| compound | symmetry | functional | average imaginary part of the interband relative permittivity (800–2500 nm) |
|---|---|---|---|
| AgBa2Pd2 | C2/c | r²SCAN | 23 |
| Ge2Ho2Mg | P4/mbm | r²SCAN | 17 |
| As3Hf2Si | P-4m2 | r²SCAN | 25 |
| Ti2SnS4 | C2/m | r²SCAN | 13 |
| NdMgSi2 | I41/amd | r²SCAN | 31 |
| ZrAl2Si | I-4m2 | r²SCAN | 25 |
| IrRhSi2Zn4 | P-6m2 | r²SCAN | 10 |
| Ge2InRh5Sc2 | P4/mbm | r²SCAN | 35 |
| TaMoSb | P4/nmm | r2SCAN+rVV10 | 38 |
| Ir4RhTi5 | P4/mmm | r²SCAN | 15 |
| Ir4La2Sb3Zn | P-4m2 | r²SCAN | 26 |
| AgBa4Pt3 | Pmm2 | r²SCAN | 9.9 |